Calculated properties

HSE06 ΔSCF on r2SCAN+rVV10 geometries gives a C atom (bonded to 3 H and Si; one of 3 alike) of intact adsorbed trimethyl(pyrrolidino)silane on TiO2(001) (anatase, hydroxylated, terminal OH at 4.7 nm⁻²) (adsorption density 0.78 nm⁻²) (remark: its lab check passed, but had no case like this; the real surface's full reconstruction is left out; at best metastable, as a reacted form is lower) a binding energy Eb of the carbon 1s level with respect to the vacuum level of the surface without adsorbates (calibrated to one measured line) of 289.42 eV. HSE06 ΔSCF on r2SCAN+rVV10 geometries predicts that a C atom (bonded to O and Co; one of 2 alike) of intact adsorbed CoCp(CO)2 on dried a-SiO2 slab with a free OH coverage of 1.4 nm⁻² and strained Si exposed at the surface (adsorption density 0.69 nm⁻²) (remark: its lab check passed, but had no case like this; one small patch, and a learned potential made the glass; the surface is metastable, as it has a lower form; at best metastable, as a reacted form is lower; less sure, as electrons probably drifted into a level that the hole pulls down) has a binding energy Eb of the carbon 1s level with respect to the vacuum level of the surface without adsorbates (calibrated to one measured line) of 294.45 eV. PBEsol ΔSCF on r2SCAN+rVV10 geometries gives a C atom (bonded to H and 2 O) of intact adsorbed HCOOH on amorphous HfO2 with 6.7 F per nm² (coverage 0.84 per nm²) (remark: its lab check passed, but had no case like this; one small patch, and a learned potential made the glass; the surface is metastable, as it has a lower form; at best metastable, as a reacted form is lower; a bond of the surface opens; less sure, as electrons probably drifted into a level that the hole pulls down) a binding energy Eb of the carbon 1s level with respect to the vacuum level of the surface without adsorbates (calibrated to one measured line) of 294.64 eV. PBEsol ΔSCF on r2SCAN+rVV10 geometries gives a C atom (bonded to H, 2 C and N; one of 2 alike) of intact adsorbed SiH3(NiPr2) on clean (10-10) surface of AlN (adsorption density 1.08 nm⁻²) (remark: its lab check passed, but had no case like this; at best metastable, as a reacted form is lower) a binding energy Eb of the carbon 1s level with respect to the vacuum level of the surface without adsorbates (calibrated to one measured line) of 291.40 eV. PBEsol ΔSCF on r2SCAN+rVV10 geometries gives a C atom (bonded to 3 H and N; C-N 1.50 Å) of intact adsorbed Sn(NMe2)4 on clean β-Si3N4(0001) surface (adsorption density 0.67 nm⁻²) (remark: its lab check passed, but had no case like this; the surface is metastable, as it has a lower form) a binding energy Eb of the carbon 1s level with respect to the vacuum level of the surface without adsorbates (calibrated to one measured line) of 290.54 eV. r2SCAN ΔSCF on r2SCAN+rVV10 geometries predicts that a C atom (bonded to H, 2 C and Hf; one of 5 alike) of intact adsorbed HfCp(NMe2)3 on clean Ge(100)-p(2×2) surface with asymmetric dimers (adsorption density 0.78 nm⁻²) (remark: its lab check passed, but had no case like this; partly dissociated, with a bond stretched by over 18%; less sure, as electrons probably drifted into a level that the hole pulls down) has a binding energy Eb of the carbon 1s level with respect to the vacuum level of the surface without adsorbates (calibrated to one measured line) of 290.14 eV. HSE06 ΔSCF on r2SCAN+rVV10 geometries predicts that a C atom (in C4F5; bonded to F and C, and to O of the surface) of reacted hexafluorobutadiene (split into F (on Ga) and C4F5 (on Ga and O)) on bare β-Ga2O3(010) (coverage 0.73 per nm²) (remark: its lab check passed, but had no case like this; the surface is metastable, as it has a lower form; other products may be lower; less sure, as electrons probably drifted into a level that the hole pulls down) has a binding energy Eb of the carbon 1s level with respect to the vacuum level of the surface without adsorbates (calibrated to one measured line) of 295.82 eV. PBEsol ΔSCF on r2SCAN+rVV10 geometries gives a C atom (in a molecule with no bond to the surface; bonded to 3 H and C; one of 4 alike) of intact adsorbed SiH3(NiPr2) on pristine Ir(111) (adsorption density 0.98 nm⁻²) (remark: its lab check passed, but had no case like this; at best metastable, as a reacted form is lower) a C 1s binding energy (referenced to the Fermi level, calibrated to one measured line) of 283.48 eV. PBEsol ΔSCF on r2SCAN+rVV10 geometries gives a C atom (bonded to 3 H and N; C-N 1.45 Å; one of 8 alike) of intact adsorbed Ta(NMe2)5 on clean α-Al2O3(0001) (adsorption density 0.73 nm⁻²) (remark: its lab check passed, but had no case like this; partly dissociated, with a bond stretched by over 18%; at best metastable, as a reacted form is lower) a binding energy Eb of the carbon 1s level with respect to the vacuum level of the surface without adsorbates (calibrated to one measured line) of 290.61 eV. HSE06 ΔSCF on r2SCAN+rVV10 geometries gives a C atom (in C2H7InNO; bonded to 3 H and N; one of 2 alike) of the adsorbed product of the step O-In(NMe2)2* + H2O → O-In(NMe2)(OH)* + HNMe2 (earlier: In(NMe2)3 monomer binds at O-H and loses NMe2 as HNMe2) on hydroxylated (0001) surface of wurtzite ZnO with 5.6 bridging OH groups per nm² (adsorption density 0.92 nm⁻²) (remark: its lab check passed, but had no case like this; the slab has an unscreened polarization field; the slab's own field lowers the top's lines by roughly 0.2 eV against the substrate's; the product may have lower forms) a binding energy Eb of the carbon 1s level with respect to the vacuum level of the surface without adsorbates (calibrated to one measured line) of 288.88 eV. PBEsol ΔSCF on r2SCAN+rVV10 geometries predicts that a C atom (bonded to 3 H and O; one of 4 alike) of intact adsorbed Ti(OMe)4 on pristine Cu(111) (adsorption density 1.14 nm⁻²) (remark: its lab check passed, but had no case like this; the hole is probably overscreened in this small cell; a charge-transfer final state, so the main line may lie higher) has a C 1s binding energy (referenced to the Fermi level, calibrated to one measured line) of 286.77 eV. r2SCAN ΔSCF on r2SCAN+rVV10 geometries predicts that a C atom (bonded to 3 H and N; C-N 1.42 Å) of intact adsorbed Ta(NMe2)5 on hydroxylated monoclinic ZrO2(-111), with 4.5 bridging OH per nm² (coverage 0.75 per nm²) (remark: its lab check passed, but had no case like this; at best metastable, as a reacted form is lower; a bond of the surface opens) has a binding energy Eb of the carbon 1s level with respect to the vacuum level of the surface without adsorbates (calibrated to one measured line) of 289.79 eV. HSE06 ΔSCF on r2SCAN+rVV10 geometries predicts that a C atom (in CH3Zn; bonded to 3 H and Zn) of reacted ZnMe2 (split into CH3Zn (on Ge) and CH3 (on Si)) on Si0.5Ge0.5(100)-(2×1) slab whose dimer atoms each carry one H (adsorption density 0.82 nm⁻²) (remark: its lab check passed, but had no case like this; one random arrangement of the alloy; other products may be lower; a charge-transfer final state, so the main line may lie higher) has a binding energy Eb of the carbon 1s level with respect to the vacuum level of the surface without adsorbates (calibrated to one measured line) of 288.55 eV. PBEsol ΔSCF on r2SCAN+rVV10 geometries predicts that a C atom (in C6H16NSi; bonded to 3 H and C; one of 4 alike) of reacted SiH3(NiPr2) (split into C6H16FNSi (with F from the slab, with no bond to the surface) and H (on Si)) on 2×1-reconstructed Si(100) slab with both atoms of every dimer singly F-terminated (adsorption density 0.85 nm⁻²) (remark: its lab check passed, but had no case like this; other products may be lower) has a binding energy Eb of the carbon 1s level with respect to the vacuum level of the surface without adsorbates (calibrated to one measured line) of 290.08 eV. HSE06 ΔSCF on r2SCAN+rVV10 geometries gives a C atom (in C4H10Al; bonded to 3 H and C; C-C 1.54 Å) of the adsorbed product of the step O-H* + AlEt3 → O-AlEt2* + C2H6 on a-Ta2O5 (4.7 OH/nm²) (adsorption density 0.79 nm⁻²) (remark: its lab check passed, but had no case like this; one small patch, and a learned potential made the glass; the surface is metastable, as it has a lower form; the product may have lower forms) a binding energy Eb of the carbon 1s level with respect to the vacuum level of the surface without adsorbates (calibrated to one measured line) of 288.73 eV. r2SCAN ΔSCF on r2SCAN+rVV10 geometries gives a C atom (in C4H10Ga; bonded to 2 H, C and Ga; C-C 1.53 Å, C-Ga 1.98 Å) of the adsorbed product of the step O-H* + GaEt3 → O-GaEt2* + C2H6 on bixbyite-phase In2O3(111) after hydroxylation, with 3.4 OH/nm² in bridging positions (adsorption density 0.56 nm⁻²) (remark: its lab check passed, but had no case like this; the product may have lower forms) a binding energy Eb of the carbon 1s level with respect to the vacuum level of the surface without adsorbates (calibrated to one measured line) of 288.27 eV.